With r2SCAN with semicore states, we obtain for a Ga atom (bonded to 4 O at 1.83 to 1.86 Å) (the higher in coupling of 2 such) in InGaZnO4 (amorphous, quench rate = 3 K/ps) (defect-free, quenched sample 7) (remark: such values missed their lab check; a learned potential made the glass) a NQCC C_Q for Ga-71 of 14.2 MHz.